DFT results

## clean Si(001)-(2×1) apart from the reaction site, reaction PHC(CH3)3* → PH* + H* + CH2C(CH3)2(g) (β-hydride elimination; the group's β H atom goes to a surface Si atom that is three or more bonds from its site) at the two atoms of one dimer (Si-PHC(CH3)3 and Si-H), 2.36 nm² cell
r2SCAN+rVV10 results
remark: the surface rearranged as it relaxed
new H-Si bond length in the product: 1.49 angstrom

## otherwise clean 2×1-reconstructed Si(001) with one Ge atom at the closest like top site that shares no bond with the site, reaction PH2* → PH* + H* (decomposition of an adsorbed fragment; the group's H moves to a surface Si atom that is two bonds from its site, and its P atom bonds to a surface Ge atom that is two bonds from its site) at the two atoms of one dimer (Si-PH2 and Si-H), 2.36 nm² cell
r2SCAN+rVV10 results
remark: a bare dimer is flat rather than buckled in some state; its electronic state is in doubt
new H-Si bond length in the product: 1.49 angstrom
new P-Ge bond length in the product: 2.48 angstrom